Calculated properties

## InScZnO4 (R3m)
PBE results
theoretical smallest valence-to-conduction band gap at the same k-point: 1.994 eV

## tetragonal HfO2
vdW-DF-cx results
E_f: -3.74 eV atom⁻¹
experiment: HfO2 (monoclinic, P21/c): formation enthalpy -1140 kJ/mol (298 K)

## ordered Mg0.75Zn0.25O(110) surface (P4/mmm), slab thickness = 10.6 Å
PBEsol results
E_vac − E_VBM: 4.81 eV

## Ga5P2Sb3 (Imm2)
r2SCAN results
me*: 0.06 m_0

## ZrVC2 (R-3m), (11-20) surface, 7.8 Å film
r2SCAN results
surface energy: 2.88 J/m^2

## Co3InSnS2 (R-3m), neutral S on the Sn site, vs. pure elements, 28 atoms/cell
PET-OMat-S (machine-learned potential) results
ΔEf: 1.41 eV

## ordered CdS0.6Se0.2Te0.2 (R3m)
Stillinger-Weber (force field) results
minimum optical phonon frequency ω_min at the Γ point (imaginary modes negative): 41.82 1/cm

## InAl4BN6 (Cm)
PBEsol results
E_f: -1.04 eV atom⁻¹

## Al5InP6 (Cm), (010) surface, 5.9 Å film
PBEsol results
E_vac − E_VBM: 5.65 eV

## ordered Sc0.5Al0.25In0.25N (Pmm2), C-for-N substitution (site 2 of 4), on 1 of 16 sublattice sites
SevenNet-l3i5 (machine-learned potential) results
remark: doubtful: the cells may differ in a second way, such as a distortion that only some of them made, so their differences needn't come from the stated change
substitution energy: 2.51 eV

## AlCu (R-3m), (11-20) surface, 8.3 Å film
EAM (force field) results
surface energy: 1.46 J/m^2

## ordered Cd0.5Zn0.5Se(11-20) surface (P3m1), slab thickness = 4.1 Å
LDA results
EA: 3.59 eV

## Li3NbS4 (P-43m), As-for-S substitution, 25% As substitution
rSCAN results
net spin magnetic moment per cell: 1 μ_B
maximum atom-resolved spin moment: 0.263 μ_B

## PtAgMg (Imma)
LAK results
near-Fermi-level density of states (DOS, window half-width ≈ 0.4 eV): 0.361 states/eV per atom

## Co2NiCu2(001) surface (Immm), slab thickness = 18.6 Å
EAM (force field) results
surface energy: 2.28 J/m^2

## Ba2CaPbO (P4/mmm)
PW91 results
remark: doubtful: it includes the strain energy of another functional's geometry
energy relative to the composition-weighted average of Ba3PbO and Ca3PbO in their Pm-3m forms: 62.55 meV/atom

## In2AsSb (P3m1), (11-20) surface, 9.0 Å film
revPBE+D3(BJ) results
EA: 3.92 eV

## NbSnS2Se2 (Pm), two-dimensional (2D) nanosheet, thickness 1 layer
r2SCAN+rVV10 results
work function Φ: 5.52 eV

## 2H-SnS2, two-dimensional (2D) nanosheet, 3 layers thick
PBE results
E_vac − E_VBM: 6.67 eV
experiment: SnS2 (P-3m1): ionisation energy 6.44 eV (single crystal, 300 K, slight surface contamination, possible band bending, XPS)

## Cd2HgZn2Se3S2 (Cm)
PBEsol results
me*: 0.07 m_0

## TiTaSi4 (F222), Al-for-Si substitution (14-fold site), on 1 of 24 sublattice sites
MACE-MPA-0 (machine-learned potential) results
substitution energy: 0.39 eV

## Ga5AlN6 (P31m), C-for-N substitution (site 3 of 3), 5.56% C substitution
mBJ results
net spin magnetic moment per cell: 1 μ_B
maximum atom-resolved spin moment: 0.314 μ_B

## WMo2Ni2 (C2/m)
PBE results
near-Fermi-level density of states (DOS, window half-width ≈ 0.2 eV): 0.683 states/eV per atom

## TiFe6Ge6 (P6/mmm), Si-for-Ge substitution (site 1 of 3), 5.56% Si substitution
PBEsol results
near-Fermi-level density of states (DOS, window half-width ≈ 0.4 eV): 0.967 states/eV per atom
spin polarisation near the Fermi level: -25.80 %
net spin magnetic moment per cell: 28.46 μ_B
maximum atom-resolved spin moment: 1.610 μ_B

## Na2Ga3 (I4/mmm)
LDA results
V/N: 21.8 A^3/atom

## Mo2CoNi (Pmmm)
LDA results
V/N: 12.3 A^3/atom

## ordered Ta0.5Nb0.5As0.5P0.5(010) surface (Imm2), slab thickness = 3.4 Å
PBE results
average nearest-neighbor distance: 2.458 angstrom
film thickness t from the outermost nuclear positions: 4.781 angstrom
shortest interatomic distance d_min: 2.416 angstrom

## NaAgClBr (R3m)
HSE06 results
theoretical smallest valence-to-conduction band gap at the same k-point: 3.706 eV

## ordered Sn0.5Ge0.5Se0.25Te0.75 (Cm)
PBE results
theoretical smallest valence-to-conduction band gap at the same k-point: 0.439 eV

## Hf4CN (Cmmm), vanadium-for-Hf substitution (next to 1 C and 2 N), 12.5% V substitution
PBE results
near-Fermi-level density of states (DOS, window half-width ≈ 0.4 eV): 0.486 states/eV per atom

## CaCo2As2 (I4/mmm), neutral missing Co atom, vs. pure elements, 25 atoms/cell
r2SCAN results
remark: doubtful: it includes the strain energy of another functional's geometry
ΔEf: 0.30 eV

## PtCdSb3 (I4mm), two-dimensional (2D) nanosheet, 3 layers thick
LDA results
near-Fermi-level density of states (DOS, window half-width ≈ 0.2 eV): 0.517 states/eV per atom